* 2H-AlN, complex formed by a Zr-for-Al substitution and a H interstitial, charge -1, spin 1/2, about Cs symmetry, nucleus: Al with 4 N at 1.81 to 1.90 Å, 3.23 Å from the atom with the most spin, mean of 2 alike: HSE06 (remark: the isotropic part lacks core polarization) isotropic hyperfine parameter a for ²⁷Al 52.3 MHz, axial part b of the aluminum-27 hyperfine interaction (A∥ = A_iso + 2b) 2.54 MHz
* α-Al2O3, Na-for-Al substitution, charge -1, spin 1/2, about C1 symmetry, nucleus: Al with 6 O at 1.84 to 2.01 Å, 1.87 Å from the atom with the most spin: DD-PBE0 on HSE06 geometries (remark: the isotropic part lacks core polarization) isotropic hyperfine parameter a for ²⁷Al -17.4 MHz, axial part b of the aluminum-27 hyperfine interaction (A∥ = A_iso + 2b) 1.08 MHz